Computed values

Task: estimate the optB86b-vdW result for Pd3Cu5 (space group Cmmm) (remark: doubtful).
Answer: electronic DOS in a window of about ±0.2 eV centered on the Fermi energy 0.433 states/eV per atom

Q: What does HISS give for Hf2FeCoAl8 (space group I4/mmm)?
A: The theoretical energy gap is 0.00 eV.

Q: What does DFT (LDA) give for TaSi3C4 (space group R3m)?
A: The electronic DOS in a window of about ±0.2 eV centered on the Fermi energy is 0.346 states/eV per atom.

Q: What does PET-OMat-S (machine-learned potential) give for KGeBi (space group R3m) (remark: without LO-TO splitting)?
A: The highest optical phonon frequency at Γ is 185 cm⁻¹.

Task: estimate the PET-OMat-S+D3(BJ) (machine-learned potential) result for BaSrBiInS5 (space group Cmc2_1).
Answer: formation energy per atom -1.39 eV per atom

Task: estimate the DFT (PBEsol) result for YScIn2N4 (space group P4/mmm) (+2.4% biaxial strain in the (001) plane) (remark: without LO-TO splitting).
Answer: highest optical phonon frequency at Γ 528 cm⁻¹

Task: estimate the TASK result for ordered Ge0.75Si0.25 (space group P-4m2) (at 2 GPa).
Answer: theoretical minimum direct energy gap 1.239 eV

Q: What does hybrid DFT (HSE06) give for LaInCu2O4 (space group P-3m1)?
A: The mean atomic volume is 16.1 Å3/atom.